[r²SCAN+rVV10] non-crystalline HfO2 carrying 6.7 fluorine atoms per nm² of surface, surface Hf atom (bonded to 3 O and 4 F, and to N of the adsorbate; 2.6 Å below the adsorbate-free surface's top heavy atom) beside intact adsorbed Hf(NMe2)4, θ = 0.84 nm⁻² (remark: one small patch, and a learned potential made the glass; the surface is metastable, as it has a lower form): Hf-O bond length (min) = 2.01 Å, d_max(Hf–O) = 2.05 Å, Hf-F bond length (min) = 2.22 Å, d_max(Hf–F) = 2.64 Å, surface–adsorbate Hf–N bond length = 2.38 Å